DFT results

r2SCAN+SOC run on orthorhombic Sr₂Rh₄Sn₃Sb (C222), substitutional Pb impurity at the Sn site (Pb_Sn) (5-fold site), 1 of 9 replaced (remark: doubtful: it includes the strain energy of another functional's geometry) finished: substitution energy = 0.7 eV
DFT-r2SCAN run on tetragonal PdAu₄Ag₄ (I4/mmm), substitutional Pt impurity at the Ag site (Pt_Ag), 1 of 12 replaced finished: substitution energy = 0.2 eV
DFT-r2SCAN run on hexagonal pentatitanium trisilicide, substitutional Bi impurity at the Si site (Bi_Si), 1 of 18 replaced finished: substitution energy = 2.2 eV
DFT-PBEsol run on luzonite Cu₃AsS₄, substitutional Mn impurity at the Cu site (Mn_Cu) (site 1 of 2), 1 of 12 replaced finished: substitution energy = -0.2 eV